Calculated properties

We ran vdW-DF on NbVBr6 in Fm-3m (at 1 GPa) and found that its density of states within about 0.2 eV of the Fermi energy is 0.540 states/eV per atom, its spin polarisation near the Fermi level is -83.94 % and its largest atomic spin magnetic moment is 2.615 μB.
When LaRu2GeSi in I4mm is calculated with SCAN, the density of states within about 0.2 eV of the Fermi energy is 0.414 states/eV per atom.
We ran MS-B86bl on Rh3ReAs4 in Pm (biaxially strained by -2% in the (001) plane) and found that its density of states within about 0.2 eV of the Fermi energy is 0.470 states/eV per atom.
When Sr2Zn4GeSi3 in P-4m2 (biaxially strained by -1% in the (001) plane) is calculated with r²SCAN, the density of states within about 0.2 eV of the Fermi energy is 0.180 states/eV per atom, the E_strain is 1.743 meV/atom and the average in-plane normal stress (+ tensile, − compressive) is -1.512 GPa.
We ran GGA-PBEsol on Ni2Ru7 in Immm and found that its density of states within about 0.2 eV of the Fermi energy is 1.162 states/eV per atom.
When Al3N2As in I-4m2 (biaxially strained by -0.75% in the (001) plane) is calculated with DFT-LDA, the density of states within about 0.2 eV of the Fermi energy is 0.097 states/eV per atom.
When Sb in Im-3m (at 1 GPa) is calculated with PBEsol+SOC, the density of states within about 0.2 eV of the Fermi energy is 0.597 states/eV per atom and the average vF is 14.39 10⁵ m/s.
We ran r2SCAN+rVV10 on TaTi2W3Al2 in C2 and found that its density of states within about 0.2 eV of the Fermi energy is 1.027 states/eV per atom.
We ran GGA-PBEsol on PtIrNi2Al4 in Pmm2 and found that its density of states within about 0.2 eV of the Fermi energy is 0.342 states/eV per atom.
We ran DFT-LDA on KHg4Bi3 in P4/mmm and found that its density of states within about 0.2 eV of the Fermi energy is 0.419 states/eV per atom.
We ran r²SCAN on Rb2Al2PbSn in P4mm (remark: doubtful) and found that its density of states within about 0.2 eV of the Fermi energy is 0.163 states/eV per atom.
We ran BEEF-vdW on PtPd2Zn6 in C2/m (biaxially strained by -2.25% in the (001) plane, cell otherwise fixed) and found that its density of states within about 0.2 eV of the Fermi energy is 0.252 states/eV per atom.
We ran r²SCAN on UFeS3 in Cmcm (remark: doubtful: it relaxed to a cell whose proportions differ from the given one's by over 8%) and found that its density of states within about 0.2 eV of the Fermi energy is 0.159 states/eV per atom, its spin polarisation near the Fermi level is 40.58 % and its largest atomic spin magnetic moment is 3.435 μB.
We ran HSE on TiZn2Al5 in C2/m (biaxially strained by -1% in the (010) plane) and found that its density of states within about 0.2 eV of the Fermi energy is 0.242 states/eV per atom, its E_strain is 1.786 meV/atom and its average in-plane normal stress (+ tensile, − compressive) is -1.824 GPa.
When InAlAsSb in P4/mmm is calculated with SCAN, the density of states within about 0.2 eV of the Fermi energy is 0.515 states/eV per atom and the average vF is 7.575 10⁵ m/s.
When YCo2NiGa4 in R-3m is calculated with HSE, the density of states within about 0.2 eV of the Fermi energy is 0.372 states/eV per atom, the G_VRH is 60.79 GPa, the VRH-averaged elastic modulus E is 156.1 GPa, the c11 is 240.9 GPa, the c12 is 100.2 GPa and the c13 is 68.16 GPa.
When HfNbCGe in P-3m1 is calculated with DFT-LDA, the density of states within about 0.2 eV of the Fermi energy is 0.381 states/eV per atom.
When Ir7Sn in Fm-3m (on the lattice of Pt7Sn) is calculated with HSE, the density of states within about 0.2 eV of the Fermi energy is 0.546 states/eV per atom.
When Gd3S2F4 in I4/mmm (+3% strain applied along the [001] axis) is calculated with HSEsol, the density of states within about 0.2 eV of the Fermi energy is 0.135 states/eV per atom, the spin polarisation near the Fermi level is 46.77 %, the largest atomic spin magnetic moment is 7.027 μB, the E_strain is 5.565 meV/atom and the applied uniaxial stress (σ > 0 for tension) is 3.561 GPa.
When BaNiCu2 in R3m (+2% biaxial strain in the (0001) plane) is calculated with r²SCAN, the density of states within about 0.2 eV of the Fermi energy is 0.543 states/eV per atom, the average vF is 5.198 10⁵ m/s, the E_strain is 8.491 meV/atom and the average in-plane normal stress (+ tensile, − compressive) is 3.423 GPa.
We ran HSEsol on Ba5Sn in P4/mmm and found that its density of states within about 0.2 eV of the Fermi energy is 0.984 states/eV per atom.
We ran r²SCAN on V2MoCrN4 in P-6m2 and found that its density of states within about 0.2 eV of the Fermi energy is 0.478 states/eV per atom.
When Fe2Co5Zn in I4/mmm is calculated with GGA-PBEsol, the density of states within about 0.2 eV of the Fermi energy is 0.916 states/eV per atom, the spin polarisation near the Fermi level is -65.45 % and the largest atomic spin magnetic moment is 2.707 μB.
We ran HSE12 on CaAgBi2 in P4/nmm and found that its density of states within about 0.2 eV of the Fermi energy is 0.417 states/eV per atom.